Within PBE, rhombohedral H3B7O9 (R3, rhombohedral) is found to have an average volume per atom of 27.4 Å³ per atom. tetragonal Tl7Fe2O2Cl8 (I4/mmm, tetragonal) was studied in PBEsol, where its average volume per atom equals 23.9 Å³ per atom.